fcc Ir (space group Fm-3m), averaged over orientations, single crystal with fully diffuse surfaces by PBEsol + a Boltzmann size-effect model -> thin-film resistivity at 295 K (5 nm thick) 7.77 μΩ cm, thin-film resistivity at 295 K (10 nm thick) 6.02 μΩ cm, thin-film resistivity at 295 K (20 nm thick) 5.10 μΩ cm, thin-film resistivity at 295 K (50 nm thick) 4.57 μΩ cm
HF<sub>2</sub>⁻-mediated Si–Ge bond scission in the SiGe model cluster SiH(GeH<sub>3</sub>)(SiH<sub>3</sub>)-GeH<sub>3</sub> in water, 3 further explicit waters, etchant at 1 mol/L, associative path by ωB97M-V/SMD//B3LYP-D4 (remark: this method missed its lab check; ωB97M-V's barriers for Ge and SiGe are far above those from measured etch rates) -> gas-phase electronic part of the Gibbs energy barrier at 25 °C -0.8 kJ/mol, continuum solvation part of the Gibbs energy barrier at 25 °C 53.2 kJ/mol, zero-point part of the Gibbs energy barrier at 25 °C -9.0 kJ/mol, thermal enthalpy part of the Gibbs energy barrier at 25 °C 3.1 kJ/mol, entropic (-TΔS) part of the Gibbs energy barrier at 25 °C 48.4 kJ/mol
β-silicon nitride, point defect P<sub>N</sub>, on the N site with 3 Si neighbours at a mean 1.74 Å, net spin 1 μB at charge -1 and 0 μB at charge -2, in a metastable form at charge -2 by DFT (r2SCAN) (remark: one charge is never the lowest (negative U); from an extrapolated curve; such barriers missed their lab check, and real ones can be far lower) -> classical capture barrier from the configuration-coordinate curves (hole capture at charge -2) 1.54 eV
reaction Ti(CH3C(CH3)O)* → Ti* + CH3C(CH3)O* on Al-terminated γ-TiAl(110) by r²SCAN+rVV10//rev-vdW-DF2 (remark: the same calculation in rev-vdW-DF2 missed its lab check; the energy of spin polarization is rev-vdW-DF2's; the slab's lower magnetic state isn't used) -> activation barrier from the adsorbed reactant 1.91 eV
an adlayer of atomic N on Ru(0001), 1.02 nm² cell by harmonic free energies on rev-vdW-DF2 (remark: rough, and ignores reactions) -> equilibrium coverage (200 °C, under 10 Pa of N2) 3.9 per nm², equilibrium coverage (300 °C, under 10 Pa of N2) 3.9 per nm², equilibrium coverage (400 °C, under 10 Pa of N2) 3.9 per nm²
the gas-phase dissociative electron attachment e⁻ + WO(OMe)2 → WO(OMe)⁻ + OCH3 by r²SCAN-D4//ωB97X-D3(BJ) (remark: not checked against measurements; a ground state's spin is unsure) -> thermochemical threshold energy at 0 K 3.61 eV
amorphous In-Ga-Zn oxide (In:Ga:Zn = 2:1:3), O atom (bonded to 3 In and 1 Zn; 2.91 Å from the defect) at interstitial H (charge -1; as a hydroxyl; nearest metals Zn at 2.4 Å, Ga at 2.5 Å, In at 2.7 Å, In at 2.7 Å and In at 2.7 Å) by HSE06 on r²SCAN geometries (remark: such values missed their lab check; a learned potential made the glass; metals trap two of the electrons, and in HSE06 such forms are almost never as stable as charge +1; includes a lasting rearrangement of the glass) -> quadrupole coupling C_Q of ¹⁷O 3.07 MHz
isolated slab with 6 metal-atom layers built from bulk ferroelectric Pca21 Hf<sub>0.5</sub>Zr<sub>0.5</sub>O<sub>2</sub> in the (001) orientation, polar axis c, Hf and Zr in alternate planes, 1×2 cell, with 2 × (OH⁻ added on the positive face and H⁺ added on the negative face), doped with 1 La for Hf and 1 interstitial H per 53 Å² cell, dopants in the middle layers by r²SCAN+rVV10 (remark: not checked against measurements; includes a lasting rearrangement of the host) -> solution energy (taking up hexagonal La2O3 and H2O and giving off monoclinic HfO2) 0.038 eV per La
a-InGaZnO (In:Ga:Zn = 1:3:6), O atom (bonded to 3 Ga; 2.87 Å from the defect) at an O vacancy holding one H (charge +1; as H on metal; the missing O was bonded to 2 Ga and 2 Zn; nearest metals Ga at 1.8 Å, Ga at 2.3 Å, Zn at 2.3 Å, Zn at 2.5 Å and Zn at 3.2 Å) by LAK on r²SCAN geometries (remark: such values missed their lab check; a learned potential made the glass) -> quadrupole coupling C_Q of ¹⁷O 5.39 MHz
outward diffusion of C at the Ru/Si-terminated CsCl-type RuSi(110) surface, 1.4 C atoms/nm², from its most stable site 2.15 to 4.3 Å deep to that up to 2.15 Å deep by rev-vdW-DF2 + harmonic transition-state theory (remark: not checked against measurements) -> log10 of the rate constant in s⁻¹ (200 °C) -7.0, log10 of the rate constant in s⁻¹ (300 °C) -3.5, log10 of the rate constant in s⁻¹ (400 °C) -1.1
LiC6 (space group P6/mmm) by r²SCAN + SOC (remark: not checked against measurements) -> ballistic conductance per area (across the (0001) plane) 0.313 ×10¹⁵ S/m², ballistic conductance per area (across the (10-10) plane) 0.712 ×10¹⁵ S/m², ballistic conductance per area (across the (11-20) plane) 0.705 ×10¹⁵ S/m², ballistic conductance per area (across the (10-11) plane) 0.543 ×10¹⁵ S/m², ballistic conductance per area (mean over all planes) 0.594 ×10¹⁵ S/m²
gaseous RuH2, name: ruthenium dihydride by ωB97M-V without VV10//ωB97X-D3(BJ) -> dipole moment 3.13 D